Calculated properties

Task: estimate the BEEF-vdW on rescaled rev-vdW-DF2 geometries result for Ru(10$\bar{1}$0) with one Ru atom 0.7 Å below the surface replaced by In (off-site relaxation of In) (remark: the same calculation in rev-vdW-DF2 missed its lab check on pure metals).
Answer: substitutional impurity formation energy (μ_In set by gaseous InH$_{3}$ minus 3/2 H$_{2}$, μ_Ru by bulk solid Ru) -2.77 eV and segregation energy E$_{seg}$ with respect to the same type of site at a depth of 4.6 Å (negative if this site is favoured) -1.83 eV

Task: estimate the r2SCAN+rVV10 on rescaled rev-vdW-DF2 geometries result for one fluorine atom replacing a host atom in the outermost atomic plane of the stepped (321) face of molybdenum (off-site relaxation of F) (remark: the same calculation in rev-vdW-DF2 missed its lab check on pure metals; metastable, as the impurity lies lower away from the site).
Answer: substitution energy ΔE$_{sub}$ (F source: HF gas minus 0.5 H$_{2}$, Mo sink: solid Mo) -1.45 eV and segregation energy E$_{seg}$ with respect to the same type of site at a depth of 4.0 Å (negative if this site is favoured) -5.21 eV